We ran r²SCAN+rVV10 on TiO2:Ce (α-PbO2 structure, 3 Ce_Ti in the 8-f.u. cell) (one quasi-random cell, stress-free, space group P1) (remark: not checked against measurements; the α-PbO2-type cell is partly reconstructed; the α-PbO2-type cell's phonons weren't tested) and found that its mean Ce–X distance (X = bonded atom) is 2.246 Å, its Ce-site ECoN is 5.9, its mean Ti–X distance (X = bonded atom) is 1.908 Å and its Ti-site ECoN is 4.7. We ran PBEsol on HSE06 geometries on the (V_Si + S_Si) complex in diamond cubic silicon (Fd-3m, #227) (charge +1, spin 1/2, about Cs symmetry, nucleus: S with 3 Si at 2.31 to 2.32 Å, part of the defect, 4.03 Å from the atom with the most spin) (remark: rough, as it's sensitive to the k-mesh; the isotropic part lacks core polarization) and found that its isotropic ³³S hyperfine constant is 7.69 MHz and its uniaxial hyperfine constant (A∥ − a)/2 of sulfur-33 is 0.34 MHz. We ran a collision-limit estimate on ωB97M-V//PBE0-D3(BJ) with Lindemann falloff on the gas-phase reaction cyclo[C(CH2CH3)CH2CH2CH2CH] → cyclo[C(CH2CH3)CH2CH2CHCH] + H (remark: not checked against measurements) and found that its log10 of the upper-bound rate coefficient in s⁻¹ (300 °C, 100 Pa N2 buffer gas) is -15.2. We ran r²SCAN-D4//ωB97X-D3(BJ) on dissociative electron attachment to gas-phase CF2 yielding F⁻ and CF (remark: not checked against measurements) and found that its thermochemical reaction threshold ΔE(0 K) is 1.99 eV. When gaseous SF4Cl (name: chlorotetrafluorosulfur) is calculated with binary-encounter-Bethe (BEB) theory on Hartree-Fock orbitals with an ωB97M-V threshold (remark: not checked against measurements), the peak position of the electron-impact ionization cross section is 106 eV. We ran ωB97X-D3(BJ) on gaseous GaMe3(AsH3)⁺ (doublet, cation of: (arsine)trimethylgallium) and found that its shortest Ga–C bond length (central atom to ligand) is 1.943 Å, its longest Ga–C distance from the central atom to a ligand is 2.404 Å, its Ga–As separation is 2.585 Å, its smallest As–Ga–C bond angle is 95 °, its maximum As-Ga-C angle is 105 ° and its minimum C-Ga-C angle is 99 °. We ran RPBE//rev-vdW-DF2 on dissociation of adsorbed Al(Me-amd)(CH3)2 into adsorbed Al(CH3)2 and adsorbed Me-amd on the Al/Co-terminated (110) surface of CoAl (Me-amd: N,N'-dimethylacetamidinate) (remark: a bond is so stretched that an adsorbate may be little more than its pieces; the barrier may be far too high, as the path may not begin at the reactant's lowest pose) and found that its energy barrier for the surface reaction from the adsorbed initial state is 0.55 eV. We ran CCSD(T)//ωB97X-D3(BJ) on the gas-phase proton-transfer reaction BBr3 + HI → BBr2I + HBr and found that its ΔH of reaction at 298 K is 13.1 kJ mol⁻¹. We ran CCSD(T)//PBE0-D3(BJ) on the gas-phase reaction Al(CH3CH(CH2)CH3)2F → AlH(CH3CH(CH2)CH3)F + CH3C(CH2)CH3 (remark: the same calculation in ωB97M-V missed its lab check) and found that its molar reaction enthalpy at 298 K is 103.9 kJ mol⁻¹. When the mean line of the regular As atoms inside the AlAs in a stack of AlAs coherently grown on (001)-oriented GaAs is calculated with HSE06 ΔSCF (remark: one small model of the interface; includes this model's interface dipole), the As 3d binding energy shift relative to the average inside the GaAs layer is -0.09 eV. When the Σ11 (332)[1-10] symmetric tilt grain boundary in CsCl-type RhAl is calculated with r2SCAN (remark: not checked against measurements), the γ_GB is 1.526 J m-2 and the V_xs/A is 0.34 Å. When SiH4 adsorbed on Ru(0001) with an O precoverage of 7.9 nm⁻² (1.02 nm² cell) is calculated with rev-vdW-DF2 (remark: it may split as it lands), the net QTAIM charge on the adsorbate is 0.20 e, the adsorbate-induced work function change is -0.43 eV and the highest harmonic wavenumber of the adsorbate is 2185 1/cm. When the aqueous cleavage of the Ga-O bond of Ga(OH)2(H2O)-OIn(OH)2(H2O) (a cluster model of an oxide of In, Ga, Zn or Sn, such as IGZO or ITO) by H2O2 (keeping its O-O bond) (3 further explicit waters, etchant at 1 mol/L, a path on which the metal first binds the new group) is calculated with ωB97M-V/C-PCM//B3LYP-D4 (remark: this method missed its lab check; includes the metal's uptake of water; the metal may hold too few waters; forms with a further bridge, which can be much lower, were left out), the ΔG of the reactant complex vs. separated reactants (25 °C) is -47.0 kJ mol⁻¹, the G(TS1) − G(separated reactants) for Ga–O bond formation with H transfer at 25 °C is -20.5 kJ mol⁻¹, the ΔG(separated reactants → intermediate) at 25 °C, with the bond still intact and a new ligand other than water on the metal is -38.2 kJ mol⁻¹, the Gibbs energy at 25 °C of the second transition state, where the gallium–oxygen bond breaks, referenced to infinitely separated reactants is -4.1 kJ mol⁻¹ and the relative free energy of the product complex (PC) at 25 °C, with the sum of the isolated reactants set to zero is -24.9 kJ mol⁻¹. When the CH3CH2CHC* → CH3CHCHC* + H* step on ruthenium/silicon-terminated CsCl-type RuSi(110) is calculated with r²SCAN+rVV10//rev-vdW-DF2 (remark: the same calculation in rev-vdW-DF2 missed its lab check), the energy barrier for the surface reaction from the adsorbed initial state is 1.29 eV. When the transformation of SiF3(CH3) plus HF into CH4 plus SiF4 under aqueous conditions (undissociated molecules at 1 mol/L in pure water, no explicit solvent) is calculated with r²SCAN-D4/SMD//B3LYP-D4 (remark: checked against only a few measurements; the continuum hydrates HF too weakly), the Gibbs free energy of reaction at 25 °C is -101.4 kJ mol⁻¹. We ran r²SCAN+rVV10//rev-vdW-DF2 on CH2CCHCCH* → CHCCHCCH* + H* on Mo(321) (remark: the same calculation in rev-vdW-DF2 missed its lab check) and found that its energy barrier for the surface reaction from the adsorbed initial state is 0.35 eV and its energy of the activated complex relative to the reactant in the gas phase is -6.06 eV.